DFT results

Crystal & Space group & Theory & Result \\
\hline
TlInO2(OH)2 & P2_1/c & HSE06+D3 & formation energy -1.16 eV/atom \\
HfZrNi2 & Amm2 & r²SCAN & spin polarisation of the current, negative for the minority spin 0.00 %; lowest plasma frequency of any direction 3.38 eV; highest plasma frequency of any direction 4.19 eV; resistivity times mean free path 15.7 10⁻¹⁶ Ω m²; resistivity times mean free path, along the best axis 12.3 10⁻¹⁶ Ω m²; resistivity times mean free path, along the worst axis 19.4 10⁻¹⁶ Ω m² \\